K1 Na1 Nb1 O6 Sb1 (space group F4̄3m, no. 216), biaxially strained by +1.5% in the (110) plane
functional: DFT-PBE
average volume per atom: 13.0 Å³ per atom

Co2 Fe5 Mn1 Ni2 (space group P4/mmm, no. 123), pressure: 6 GPa
functional: DFT-PBE
average volume per atom: 11.1 Å³ per atom

In3GaO6 (space group R3), -1.6% biaxial strain in the (10-10) plane
functional: DFT-PBEsol
average volume per atom: 11.7 Å³ per atom

H2 Mo1 O6 Sn1 (space group R3̄, no. 148)
functional: DFT-PBE
average volume per atom: 9.1 Å³ per atom

Co2Pd3Si10 (space group I4/mmm), -1.6% biaxial strain in the (001) plane
functional: DFT-r2SCAN
average volume per atom: 14.3 Å³ per atom

C7 Ge5 (space group Cm, no. 8), pressure: 6 GPa
functional: DFT-r2SCAN
average volume per atom: 11.6 Å³ per atom

Mo3 S4 Se4 W1 (space group P3m1, no. 156)
functional: GFN1-xTB (tight binding)
remark: doubtful: it relaxed to a cell whose proportions differ from the given one's by over 8%
average volume per atom: 18.6 Å³ per atom

NbRuCo2 (space group Pmm2), -0.5% uniaxial strain along [100]
functional: DFT-PBE
average volume per atom: 13.0 Å³ per atom